First-principles data

crystal; space group; theory; result
zinc cobalt fluoride (ZnCo₂F₆); P3̄1m; r2SCAN+U; "electron mass (in the ab plane) 0.65 m_e; electron mass (along c) 0.70 m_e"
cesium thallium copper chloride (Cs₂TlCu₂Cl₆); C2/m; r2SCAN+U+rVV10; "electrons per atom (filled shells, Cs 5p) 6.0; band centre from the Fermi level (filled shells, Cs 5p) -7.83 eV; electrons per atom (filled shells, Tl 6s) 1.6; band centre from the Fermi level (filled shells, Tl 6s) -4.46 eV; electrons per atom (filled shells, Tl 6p) 1.1; electrons per atom (filled shells, Cu 3d) 9.8"